First-principles data

1. In3N2As (Imm2, orthorhombic): PBE+D4 atomic volume 19.4 Å³ per atom
2. ZnSnSbBi (R3m): PBE formation energy from the elements 0.11 eV/atom